Calculated properties

formula	case	method	remark	result
Al(CH3)Cl2 adsorbate on RuAl(100), Al-terminated	-	optB88-vdW//rev-vdW-DF2	the same calculation in rev-vdW-DF2 missed its lab check	ΔE_ads (negative for stable adsorption) -2.25 eV; formation energy referenced to solid Al and gas-phase CH4, HCl and H2 -4.03 eV
adsorbed NH3 on an isolated S-deficient MoS2 monolayer, one out of every 16 upper-face S atoms being absent	molecular adsorption, coverage 0.72 nm⁻²	ωB97M-V//r2SCAN+rVV10	not checked against measurements	binding energy to the surface (negative if bound) -0.38 eV